Computed values

triclinic ZrSOI2 (P-1, No. 2) was studied in HSE06+D3, where its excess enthalpy over a mechanical mixture of P-1 ZrS2I2 and P-1 ZrO2I2 equals -75.95 meV/atom.